Computed values

DFT (r2SCAN) gives SrLaCuO4 (space group Cmmm) (-0.8% biaxial strain in the (001) plane) a unit-cell parameter a of 5.376 Å, a unit cell dimension b of 12.50 Å, a c of 5.446 Å, a density of 6.428 g cm⁻³, a ⟨dNN⟩ of 2.103 Å and a shortest bond length from La to its first coordination sphere of 2.333 Å.

PBE+U gives Cr8K2O17 (space group No. 12) a unit-cell parameter a of 15.56 Å, a unit cell dimension b of 3.859 Å, a c of 11.81 Å and a ∠(a, c) of the conventional cell of 97.00 degrees.